Calculated properties

With HSE06-D3(BJ)//r2SCAN+rVV10, we obtain for the reaction Cu* + Cl* + CH3SH(g) → Cu(SCH3)* + HCl(g) at a top Cu atom (originally bonded to 3 Cl) on CuCl(110) surface (1.60 nm² surface cell) (remark: not checked against measurements; the whole slab distorted, so it may not be the real surface) a reaction energy of the ligand's uptake of -0.42 eV.
Calculations on the reaction Zr(acnac)2* + F* + Hacnac(g) → Zr(acnac)3* + HF(g) (acnac = 4-iminopent-2-en-2-olate) at a top Zr atom (originally bonded to 6 F) on β-ZrF4(100) (1.54 nm² cell) with ωB97M-V//r2SCAN+rVV10 (remark: not checked against measurements; a state may be metastable; crowded by its periodic images) yield a reaction energy of the ligand's uptake of 1.01 eV.
Calculations on the reaction Zr(acac)3* + F* + Sn(acac)2(g) → Zr(acac)4* + SnF(acac)(g) at a top Zr atom (originally bonded to 6 F; already out on the surface, 6.4 Å from its lattice site) on fluorinated monoclinic ZrO2(-111), with 18.0 F per nm² (in a rebuilt form of the surface, 1.33 nm² cell) with HSE06-D3(BJ)//r2SCAN+rVV10 (remark: not checked against measurements; a state may be metastable; crowded by its periodic images; the surface has many rebuilt forms, and lower ones may exist; the surface is metastable, as it has a lower form) yield a reaction energy of the ligand's uptake of 0.46 eV.
Calculations on the reaction Al(CH3COO)2* + F* + CH3COOH(g) → Al(CH3COO)3* + HF(g) at a top Al atom (originally bonded to 5 F) on five-coordinate site of α-AlF3(01-12) (1.92 nm² surface cell) with HSE06-D3(BJ)//r2SCAN+rVV10 (remark: not checked against measurements; a state may be metastable) yield a reaction energy of the ligand's uptake of 0.72 eV.
Calculations on the reaction Co* + Cl* + HNMe2(g) → Co(NMe2)* + HCl(g) at the added Co atom (originally bonded to 4 Cl) on CoCl2(10-14) carrying one additional CoCl2 formula unit (1.49 nm² surface cell) with rev-vdW-DF2//r2SCAN+rVV10 (remark: not checked against measurements; its electronic state is in doubt) yield a reaction energy of the ligand's uptake of 0.04 eV.
With ωB97M-V//r2SCAN+rVV10, we obtain for the reaction Al(NH2)* + F* + NH3(g) → Al(NH2)2* + HF(g) at a top Al atom (originally bonded to 3 O and 3 F) on fluorinated α-Al2O3(0001) with 15.3 F/nm² (1.37 nm² surface cell) (remark: not checked against measurements; a state may be metastable) a reaction energy of the ligand's uptake of 0.88 eV.
With rev-vdW-DF2//r2SCAN+rVV10, we obtain for the reaction Ga(OH)* + F* + H2O(g) → Ga(OH)2* + HF(g) at a top Ga atom (originally bonded to 5 F) on GaF3(01-12) at its fivefold site (2.01 nm² surface cell) (remark: not checked against measurements) a reaction energy of the ligand's uptake of -0.06 eV.
Calculations on the reaction Hf(acac)* + F* + Hacac(g) → Hf(acac)2* + HF(g) at a top Hf atom (originally bonded to 6 F) on amorphous-state HfOF2 (1.39 nm² surface cell) with rev-vdW-DF2//r2SCAN+rVV10 (remark: not checked against measurements; a state may be metastable; one site of one small amorphous model) yield a reaction energy of the ligand's uptake of -0.14 eV.
With rev-vdW-DF2//r2SCAN+rVV10, we obtain for the reaction Mg(acnac)* + Cl* + Hacnac(g) → Mg(acnac)2* + HCl(g) (acnac = 4-iminopent-2-en-2-olate) at a top Mg atom (originally bonded to 5 Cl) on MgCl2(10-14) surface (1.56 nm² surface cell) (remark: not checked against measurements) a reaction energy of the ligand's uptake of 0.21 eV.
With HSE06-D3(BJ)//r2SCAN+rVV10, we obtain for the reaction Pb* + pyridine(g) → Pb(py)* (py = pyridine) at a top Pb atom (originally bonded to 7 F) on β-PbF2(111) surface (1.35 nm² surface cell) (remark: not checked against measurements) a reaction energy of the ligand's uptake of -0.67 eV.
With r2SCAN+rVV10, we obtain for the reaction Y(CF3COO)2* + CF3COOH(g) → Y(CF3COO)3* + H* (on O) at a top Y atom (originally bonded to 5 O) on bare (111) facet of bixbyite-structured Y2O3 (1.94 nm² surface cell) (remark: not checked against measurements; a state may be metastable) a reaction energy of the ligand's uptake of -2.47 eV.
Calculations on the reaction Ga* + F* + SiBr4(g) → GaBr* + SiFBr3(g) at a top Ga atom (originally bonded to 3 N and 3 F) on GaN(0001), with three F for every four top Ga atoms (1.40 nm² cell) with RPBE//r2SCAN+rVV10 (remark: not checked against measurements; the polar slab has an unscreened field) yield a reaction energy of the ligand's uptake of -0.95 eV.
Calculations on the reaction Cu* + Hacnac(g) → Cu(acnac)* + H* (on O) (acnac = 4-iminopent-2-en-2-olate) at a top Cu atom (originally bonded to 3 O) on bare CuO(111) (1.39 nm² cell) with HSE06-D3(BJ)//r2SCAN+rVV10 (remark: not checked against measurements; r2SCAN+rVV10 distorts this crystal's cell) yield a reaction energy of the ligand's uptake of -2.06 eV.
With RPBE//r2SCAN+rVV10, we obtain for the reaction Hf* + dmpe(g) → Hf(dmpe)* (dmpe = 1,2-bis(dimethylphosphino)ethane) at a top Hf atom (originally bonded to 4 O and 3 Cl) on Cl-terminated (-111) surface of monoclinic HfO2 with 9.2 Cl atoms per nm² (1.31 nm² surface cell) (remark: not checked against measurements; includes the strain of a crowded layer; may include a rearrangement of the surface) a reaction energy of the ligand's uptake of -2.76 eV.
Calculations on the reaction Ti(dmae)2* + Hdmae(g) → Ti(dmae)3* + H* (on O) (dmae = 2-dimethylaminoethoxide) at a top Ti atom (originally bonded to 5 O) on bare anatase TiO2(101) surface (1.55 nm² surface cell) with ωB97M-V//r2SCAN+rVV10 (remark: not checked against measurements; a state may be metastable; crowded by its periodic images) yield a reaction energy of the ligand's uptake of -0.58 eV.
With rev-vdW-DF2//r2SCAN+rVV10, we obtain for the reaction Zn(NMe3)* + NMe3(g) → Zn(NMe3)2* at a top Zn atom (originally bonded to 5 F) on ZnF2(110) (1.65 nm² cell) (remark: not checked against measurements; a state may be metastable) a reaction energy of the ligand's uptake of 0.19 eV.
Calculations on the reaction Si* + F* + Zn(C2H5)2(g) → Si(C2H5)* + ZnF(C2H5)(g) at a top Si atom (originally bonded to 3 N and 1 F) on β-Si3N4(0001) with 6.0 F and 6.0 NH per nm² (1.50 nm² cell) with rev-vdW-DF2//r2SCAN+rVV10 (remark: not checked against measurements) yield a reaction energy of the ligand's uptake of 0.35 eV.
Calculations on the reaction Ge(acac)3* + Hacac(g) → Ge(acac)4* + H* (on O) at a top Ge atom (originally bonded to 5 O) on clean GeO2(110) (rutile) (1.43 nm² surface cell) with ωB97M-V//r2SCAN+rVV10 (remark: not checked against measurements; crowded by its periodic images; sensitive to the slab's thickness) yield a reaction energy of the ligand's uptake of -0.56 eV.
With r2SCAN+rVV10, we obtain for the reaction Ni* + pyridine(g) → Ni(py)* (py = pyridine) at a top Ni atom (originally bonded to 5 F) on NiF2(110) surface (1.20 nm² surface cell) (remark: not checked against measurements) a reaction energy of the ligand's uptake of -2.01 eV.
Calculations on the reaction Ni* + Cl* + CH3OH(g) → Ni(OCH3)* + HCl(g) at the added Ni atom (originally bonded to 4 Cl) on NiCl2(10-14) carrying one additional NiCl2 formula unit (1.44 nm² surface cell) with RPBE//r2SCAN+rVV10 (remark: not checked against measurements; its electronic state is in doubt) yield a reaction energy of the ligand's uptake of 0.53 eV.